Simulation summary

1. Ag₂HfCl₆ (space group P3̄1m, trigonal): r2SCAN+D3(BJ) (remark: doubtful) m_h* (harmonic average over directions) 1.916 m_e
2. HfAuZnIn (space group F4̄3m, cubic): DFT (LDA) mean atomic volume 17.7 A^3/atom
3. AgPtCu₄ (space group F4̄3m, cubic): PET-OMAD-S (machine-learned potential) (remark: without LO-TO splitting) ω_max(Γ) 372 cm^-1
4. SnSi5 (space group Imm2), -3% uniaxial strain along [001]: DFT-PBEsol longest Sn bond length in the first coordination shell 2.580 Å, avg. transverse strain ε_T 0.926 %
5. SnAs₃ (space group Pmm2, orthorhombic): MACE-MPA-0 (machine-learned potential) (remark: doubtful: it relaxed to a cell whose proportions differ from the given one's by over 8%; without LO-TO splitting) ω_max(Γ) 207 cm^-1
6. Nb₈Ga (space group Fmmm, orthorhombic): SevenNet-l3i5 (machine-learned potential) lowest q = 0 optical phonon frequency ν_opt (minus sign if imaginary) 58.25 cm^-1
7. AgMnInS₃ (space group P1, triclinic), (001) plane strained biaxially by +1%: SevenNet-l3i5 (machine-learned potential) mean atomic volume 24.2 A^3/atom
8. Ni₂AuSi (space group P4/mmm, tetragonal), fixed Ni₂AuGa cell: DFT-PBEsol (remark: doubtful) magnetization M 0.00 μ_B/atom
9. ordered ZrS₀.₇₅Se₀.₂₅Te (space group P3m1, trigonal): r2SCAN+rVV10 B_0 30 GPa
10. LiMgZrAu (space group F4̄3m, cubic): DFT-PBEsol formation enthalpy -0.40 eV per atom
11. VMo (space group Pm-3m): RPA@r2SCAN ΔE_mix vs. Im3̄m Mo and Im3̄m V -90.33 meV atom⁻¹
12. HfMoZrCN2 (space group Cmcm), at 4 GPa: optB88-vdW D(E) averaged from about 0.4 eV below to about 0.4 eV above E_F 0.539 states/eV per atom
13. HfTi4S4Se6 (space group P3m1), -3.6% uniaxial strain along [1-100]: r2SCAN+D3(BJ) mean atomic volume 20.9 A^3/atom
14. InGaSbN (space group P4/nmm, tetragonal): DFT-PBEsol (remark: without LO-TO splitting) ω_max(Γ) 531 cm^-1
15. CuGaSe₂ (copper gallium diselenide) (space group P3m1, trigonal): DFT-r2SCAN unit-cell edge length a 3.965 Å, c 6.497 Å, density 5.467 g/cm^3, mean NN distance 2.377 Å; vs measured: CuGaSe2 (chalcopyrite, I-42d): density = 5.56 g/cm³
16. Hg₃Zn₄Se₇ (space group R3, rhombohedral): r2SCAN+rVV10 m_h* (harmonic average over directions) 0.152 m_e
17. Sn2Ge2STe3 (space group R3m): DFT-PBEsol elastic stiffness constant C33 52.76 GPa, elastic stiffness constant C44 34.11 GPa, VRH Poisson's ratio 0.239, polycrystalline P-wave velocity 3.579 km s⁻¹, isotropic aggregate V_S 2.096 km s⁻¹, θ_D^el 231.3 K
18. MnCuPt₈ (space group P4/m, tetragonal): MACE-MPA-0 (machine-learned potential) (remark: not the ground state) VRH shear modulus G 65.95 GPa, Young's modulus E in the Hill approximation 180.0 GPa, highest Γ-point phonon frequency of the simulation cell 186.4 cm^-1, energy relative to the composition-weighted average of CuPt₄ and MnPt₄ in their I4/m forms 4.839 meV atom⁻¹, VRH Poisson's ratio 0.365, polycrystalline P-wave velocity 4.104 km s⁻¹
19. LaYPd₂ (space group Amm2, orthorhombic): DFT-r2SCAN D(E) averaged from about 0.2 eV below to about 0.2 eV above E_F 0.637 states/eV per atom, avg. Fermi velocity v_F 4.595 10⁵ m/s, isotropically averaged Drude plasma energy 4.229 eV, direction-averaged resistivity scaling figure of merit (ρ_0λ) 14.45 10⁻¹⁶ Ω m²
20. Zn₆ZrO₈ (space group Fm3̄m, cubic): PBEsol+U (remark: without LO-TO splitting) ω_max(Γ) 626 cm^-1
21. K2TlInCl8 (space group I-4), at 2 GPa: AM05 mean atomic volume 28.1 A^3/atom
22. NaLaSnO₄ (space group P4/nmm, tetragonal): r2SCAN+D3(BJ) lowest q = 0 optical phonon frequency ν_opt (minus sign if imaginary) -30.87 cm^-1, mean clamped-ion dielectric constant 3.772, polarization-averaged long-wavelength refractive index 1.942, birefringence n_∥ − n_⊥ relative to the optic axis -0.024
23. Y₂BiSbS₆ (space group Pm, monoclinic): DFT-PBEsol mean atomic volume 22.8 A^3/atom
24. TiNi₄Ga (space group C2/m, monoclinic): DFT-HSE06 (remark: doubtful: the average over energy may be far from the value at the Fermi level itself, and can even change the other way) D(E) averaged from about 0.4 eV below to about 0.4 eV above E_F 0.390 states/eV per atom